Simulation summary

PBEsol predicts that a 2-atom Mo cluster on bare TiN(111), ending in Ti (lowest flat-lying form) (remark: includes a change of the slab's own moment; the program warned about an electronic state; the slab's magnetism may be an artefact) has a d_min(Mo-Mo) in the cluster of 2.13 angstrom, a d_min to surface Ti of 2.56 angstrom, a sum of the Bader charges of the cluster atoms of -1.12 e, a total Hirshfeld spin moment of the cluster of 0.0 μ_B and a cluster–support adhesion energy, E_adh (gas-phase cluster fixed in the adsorbed geometry as reference, positive for binding) of 7.59 eV.

r²SCAN+rVV10 predicts that molybdenum cluster containing 2 atoms on alpha-cristobalite SiO2(101), single silanol density 4.9 per nm² (most stable isomer lying flat on the surface) (remark: may include a change of the surface itself) has a d_min(Mo-Mo) in the cluster of 2.00 angstrom, a d_min to surface O of 2.40 angstrom, a sum of the Bader charges of the cluster atoms of 0.17 e, a total Hirshfeld spin moment of the cluster of 0.1 μ_B and a cluster–support adhesion energy, E_adh (gas-phase cluster fixed in the adsorbed geometry as reference, positive for binding) of 0.81 eV.

r²SCAN+rVV10 gives the Mo4 cluster on a (0001)-oriented α-Al2O3 substrate fluorinated to a surface density of 15.3 bridging F/nm² (minimum-energy piled-up or vertical arrangement) a d_min(Mo-Mo) in the cluster of 2.08 angstrom, a d_min to surface F of 2.65 angstrom, a sum of the Bader charges of the cluster atoms of 0.11 e, a total Hirshfeld spin moment of the cluster of 0.0 μ_B and a cluster–support adhesion energy, E_adh (gas-phase cluster fixed in the adsorbed geometry as reference, positive for binding) of 0.54 eV.

r²SCAN+rVV10 gives Mo3/H-Si(110), with one H on every top Si atom (best structure found, including reacted configurations) (remark: it reacts with the surface, and a lower structure may well be missing) a d_min(Mo-Mo) in the cluster of 2.27 angstrom, a d_min to surface H of 1.71 angstrom, a total Hirshfeld spin moment of the cluster of 0.0 μ_B and a cluster–support adhesion energy, E_adh (gas-phase cluster fixed in the adsorbed geometry as reference, positive for binding) of 7.19 eV.